DFT results

Compound & Case & Theory & Remark & Result \\
\hline
short-circuited TiN(111)/Hf0.5Zr0.5O2(001)/TiN(111) capacitor with a polar Pca2_1 film and Ti-terminated electrodes & 8 cation planes thick, ordered alloy, rock-salt TiN strained to fit the film, single domain, polarization counted from cubic fluorite, with Sn in place of all the outermost cations at its top interface, at the bottom electrode & spin-polarized r2SCAN+rVV10 on geometries relaxed without spin & the same calculation in r2SCAN+rVV10 missed its lab check; an interface reacted; includes any change in the interface's bonding & n-type Schottky barrier for P away from the electrode relative to P toward it 0.37 eV \\
short-circuited TiN(111)/ZrO2(001)/TiN(111) capacitor with a polar Pca2_1 film and Ti-terminated electrodes & 8 cation planes thick, rock-salt TiN strained to fit the film, abrupt single-domain model, polarization counted from cubic fluorite, with 1 O added for each outermost cation at its top interface, at the top electrode & TASK on r2SCAN+rVV10 geometries & the same calculation in r2SCAN+rVV10 missed its lab check; includes any change in the interface's bonding & n-type Schottky barrier for P away from the electrode relative to P toward it 0.18 eV \\
shorted parallel-plate capacitor made of (0001)-oriented WZ AlN and (111)-oriented, titanium-terminated TiN electrodes & 8 cation planes thick, rock-salt TiN strained to fit the film, abrupt single-domain model, with 2/3 N added for each outermost cation at its top interface, at the top electrode & PBEsol with a finer k-mesh on r2SCAN+rVV10 geometries & the same calculation in r2SCAN+rVV10 missed its lab check; an electrode reconstructed; includes any change in the interface's bonding & n-type Schottky barrier for P away from the electrode relative to P toward it 0.12 eV \\
short-circuited ZrB2(0001)/HfO2(001)/ZrB2(0001) capacitor with a polar Pca2_1 film and Zr-terminated electrodes & 8 cation layers, mismatch taken up by straining the AlB2-type ZrB2, abrupt interfaces, no domain walls, P = 0 taken at cubic fluorite & LDA on r2SCAN+rVV10 geometries & the same calculation in r2SCAN+rVV10 missed its lab check; includes any change in the interface's bonding & n-type Schottky barrier for P away from the electrode relative to P toward it 0.54 eV \\
a shorted capacitor of polar (Pca21) Hf0.5Zr0.5O2 (001) between O-ended RuO2(100) electrodes & 8 cation planes thick, ordered alloy, rutile RuO2 strained to fit the film, abrupt single-domain model, polarization counted from cubic fluorite, with 1/2 O removed and 1/2 N added for each outermost cation at its top interface, at the top electrode & PBEsol on r2SCAN+rVV10 geometries & the same calculation in r2SCAN+rVV10 missed its lab check; an electrode reconstructed; sensitive to spin; includes any change in the interface's bonding & n-type Schottky barrier for P away from the electrode relative to P toward it 0.87 eV \\
short-circuited NbN(111)/Hf0.5Zr0.5O2(001)/NbN(111) capacitor with a polar Pca2_1 film and Nb-terminated electrodes & 8-cation-layer ordered-alloy film, NaCl-type NbN coherently strained to it, single domain, atomically abrupt interfaces, cubic fluorite as the polarization reference & PBEsol with a finer k-mesh on r2SCAN+rVV10 geometries & the same calculation in r2SCAN+rVV10 missed its lab check; an electrode reconstructed; a band edge may be pinned at the Fermi level; electrons in the film probably pin an interface's barrier; includes any change in the interface's bonding & n-type Schottky barrier for P away from the electrode relative to P toward it 0.42 eV \\
short-circuited metal-insulator-metal stack (metal: Rh(111), insulator: wurtzite Al0.86B0.14N(0001)) & single-domain film of 8 cation layers, minority cations ordered in zigzag chains, sharp interfaces, fcc Rh electrodes strained to the film lattice & r2SCAN+rVV10 & this method missed its lab check; includes any change in the interface's bonding & n-type Schottky barrier for P away from the electrode relative to P toward it 0.91 eV; effective screening length 0.030 Å \\
short-circuited metal-insulator-metal stack (metal: Pt(111), insulator: wurtzite Al0.67Sc0.33N(0001)) & 8 cation planes thick, ordered alloy with zigzag chains of the rarer cation, fcc Pt strained to fit the film, abrupt single-domain model, with Ru in place of the metal of the electrode's first plane at its top interface, at the bottom electrode & PBEsol on r2SCAN+rVV10 geometries & the same calculation in r2SCAN+rVV10 missed its lab check; an electrode reconstructed; includes any change in the interface's bonding & n-type Schottky barrier for P away from the electrode relative to P toward it -0.40 eV \\
short-circuited Ir(111)/Hf0.5Zr0.5O2(111)/Ir(111) capacitor with the film in the ferroelectric Pca2_1 phase & 6 cation planes thick, ordered alloy, fcc Ir strained to fit the film, abrupt single-domain model, polarization counted from cubic fluorite, with 1/2 F added for each outermost cation at its top interface, at the top electrode & PBEsol with a finer k-mesh on r2SCAN+rVV10 geometries & the same calculation in r2SCAN+rVV10 missed its lab check; includes any change in the interface's bonding & n-type Schottky barrier for P away from the electrode relative to P toward it -0.11 eV \\
a shorted capacitor of polar (Pca21) Hf0.5Zr0.5O2 (001) between N-ended MoN(0001) electrodes & 8 cation planes thick, ordered alloy, NiAs-type MoN strained to fit the film, abrupt single-domain model, polarization counted from cubic fluorite & PBEsol with a finer k-mesh on r2SCAN+rVV10 geometries & the same calculation in r2SCAN+rVV10 missed its lab check; the electrode is strained by up to 8.1%; an electrode reconstructed; includes any change in the interface's bonding & n-type Schottky barrier for P away from the electrode relative to P toward it -0.68 eV \\
shorted parallel-plate capacitor made of (0001)-oriented WZ Zn0.67Mg0.33O and (111)-oriented, nitrogen-terminated VN electrodes & monodomain ordered-alloy ferroelectric (zigzag minority-cation chains) 8 cation layers thick, B1 VN constrained to its in-plane lattice, abrupt interfaces & r2SCAN+rVV10 & this method missed its lab check; an electrode reconstructed; includes any change in the interface's bonding & n-type Schottky barrier for P away from the electrode relative to P toward it -0.49 eV; effective screening length -0.026 Å \\
wurtzite Al0.86B0.14N(0001) sandwiched between short-circuited Ti(0001) electrodes & thickness: 8 cation planes, alloy ordering: zigzag chains of the minority cation, electrodes: hcp Ti strained to the film, domain state: single & spin-polarized r2SCAN+rVV10 on geometries relaxed without spin & the same calculation in r2SCAN+rVV10 missed its lab check; an electrode reconstructed; an interface reacted; includes any change in the interface's bonding & n-type Schottky barrier for P away from the electrode relative to P toward it 0.00 eV \\
short-circuited TaC(111)/Hf0.5Zr0.5O2(001)/TaC(111) capacitor with a polar Pca2_1 film and Ta-terminated electrodes & 8-cation-layer ordered-alloy film, NaCl-type TaC coherently strained to it, single domain, atomically abrupt interfaces, cubic fluorite as the polarization reference & r2SCAN+rVV10 & this method missed its lab check; includes any change in the interface's bonding & n-type Schottky barrier for P away from the electrode relative to P toward it -0.76 eV; effective screening length -0.054 Å \\
a shorted capacitor of polar (Pca21) HfO2 (001) between W(110) electrodes & 8 cation planes thick, bcc W strained to fit the film, abrupt single-domain model, polarization counted from cubic fluorite, with 1 O added for each outermost cation at its top interface, at the top electrode & TASK on r2SCAN+rVV10 geometries & the same calculation in r2SCAN+rVV10 missed its lab check; includes any change in the interface's bonding & n-type Schottky barrier for P away from the electrode relative to P toward it 0.46 eV \\
a shorted capacitor of tetragonal (P4mm) BaTiO3 (001) between Pt(001) electrodes & 17 cation planes thick, ending in BaO, at -3% biaxial strain, fcc Pt strained to fit the film, abrupt single-domain model & RPBE on r2SCAN+rVV10 geometries & the same calculation in r2SCAN+rVV10 missed its lab check; includes any change in the interface's bonding & n-type Schottky barrier for P away from the electrode relative to P toward it -0.26 eV \\
shorted Ga0.67Sc0.33N thin-film capacitor (wurtzite structure, (0001) orientation) with ZrB2(0001) electrodes terminated by boron & film thickness: 8 cation planes, alloy order: zigzag minority-cation chains, electrodes: AlB2-type ZrB2 strained to the film, interfaces: abrupt, single domain & RPBE on r2SCAN+rVV10 geometries & the same calculation in r2SCAN+rVV10 missed its lab check; includes any change in the interface's bonding & n-type Schottky barrier for P away from the electrode relative to P toward it -0.91 eV \\
short-circuited Mo(110)/Hf0.5Zr0.5O2(001)/Mo(110) capacitor with a polar Pca2_1 film & 8-cation-plane ordered alloy film, ε_biaxial = -2%, Mo (bcc) strained to match, abrupt contacts, single-domain state, P vs. cubic fluorite & r2SCAN+rVV10 & this method missed its lab check; includes any change in the interface's bonding & n-type Schottky barrier for P away from the electrode relative to P toward it -0.26 eV; effective screening length -0.018 Å \\
a shorted capacitor of tetragonal (P4mm) PbZr0.5Ti0.5O3 (001) between Ni-ended NiAl(001) electrodes & 17 cation planes thick, ending in PbO, ordered alloy, CsCl-type NiAl strained to fit the film, abrupt single-domain model & RPBE on r2SCAN+rVV10 geometries & the same calculation in r2SCAN+rVV10 missed its lab check; includes any change in the interface's bonding & n-type Schottky barrier for P away from the electrode relative to P toward it 0.71 eV \\
a shorted capacitor of tetragonal (P4mm) PbZr0.5Ti0.5O3 (001) between Ni(001) electrodes & 16 cation planes thick, ending in (Zr,Ti)O2 below and PbO above, ordered alloy, fcc Ni strained to fit the film, single domain, at the top electrode & PBEsol with a finer k-mesh on r2SCAN+rVV10 geometries & the same calculation in r2SCAN+rVV10 missed its lab check; an interface reacted; carriers spilled into the film in r2SCAN+rVV10, so barriers and fields reflect a pinned band edge, not the interface; includes any change in the interface's bonding & n-type Schottky barrier for P away from the electrode relative to P toward it 0.09 eV \\
a shorted capacitor of polar (Pca21) Hf0.5Zr0.5O2 (111) between Pt(111) electrodes & 6 cation planes thick, ordered alloy, fcc Pt strained to fit the film, abrupt single-domain model, polarization counted from cubic fluorite, with Al in place of all the outermost cations and 1/2 O removed for each outermost cation at its top interface, at the bottom electrode & r2SCAN+rVV10 & this method missed its lab check; an electrode reconstructed; includes any change in the interface's bonding & n-type Schottky barrier for P away from the electrode relative to P toward it 0.11 eV; effective screening length 0.015 Å \\
a shorted capacitor of polar (Pca21) Hf0.5Zr0.5O2 (001) between TaN(001) electrodes & 8 cation planes thick, ordered alloy, rock-salt TaN strained to fit the film, abrupt single-domain model, polarization counted from cubic fluorite & LDA on r2SCAN+rVV10 geometries & the same calculation in r2SCAN+rVV10 missed its lab check; the electrode is strained by up to 6.9%; includes any change in the interface's bonding & n-type Schottky barrier for P away from the electrode relative to P toward it 0.44 eV \\